Computed values

| crystal | symmetry | system | method | remark | result | observed |
|---|---|---|---|---|---|---|
| ordered Na₀.₅Li₀.₅TaO₃ | R3 | magnesium replacing lithium, substitution level 1/4 | mBJ | doubtful | total spin magnetic moment of the cell 0.333 μ_B; largest single-site spin moment (m_max) 0.089 μ_B | - |
| alpha-GeS | - | two-dimensional (2D) nanosheet, 1-layer | rev-vdW-DF2 | - | average nearest-neighbor distance 2.415 Å; thickness excluding van der Waals radii 2.579 Å; lattice parameter a 3.675 Å; cell length b 4.324 Å | - |
| zinc-blende Si₀.₅Ge₀.₅ (110) | - | H-terminated 15.9 Å slab | LDA | - | ionization potential (IP) 4.40 eV | - |
| Fe₃Co₄Ni₅ intermetallic | Pmm2 | - | MACE-MPA-0 (machine-learned potential) | - | bulk modulus 186 GPa | - |
| polar orthorhombic ZrO₂ (100) | - | film thickness 8.0 Å | PBE | - | electron affinity χ 3.40 eV | ZrO2 (phase not stated): electron affinity 2.5 eV |
| Ti₄InC₂Sb | P6̄m2 | neutral titanium vacancy (site 2 of 2), simulation box of 32 atoms | RPBE | - | DOS near EF (about ±0.4 eV) 0.545 states/eV per atom | - |
| tetragonal rutile SnO₂ | - | neutral oxygen interstitial, oxygen-rich, 24 atoms/cell | PBEsol | doubtful: it includes the strain energy of another functional's geometry | E_form 1.99 eV | - |
| α-quartz GeO2 | P3121 | (0001) surface, 5.8 Å film | HSE06 | - | calculated Eg (direct) 3.500 eV | bulk GeO2 (hexagonal, quartz type, P3121): band gap 6.6 eV |
| ZnAl₂O₄ spinel | - | neutral oxygen vacancy, 28 atoms per supercell, pure elements as reference | LDA | - | E_form 6.50 eV | - |
| NbMoS₄ (niobium molybdenum sulfide) | P6̄m2 | neutral molybdenum antisite on the niobium site, simulation box of 24 atoms | GFN1-xTB (tight binding) | - | DOS near EF (about ±0.4 eV) 0.389 states/eV per atom | - |
| NbWCN | P3m1 | (11-20) surface, 5.8 Å film | PBEsol | - | specific surface energy 3.52 J/m² | - |
| Sc2AlN3 | Cmc21 | - | revPBE | - | mean atomic volume 12.7 Å^3/atom | - |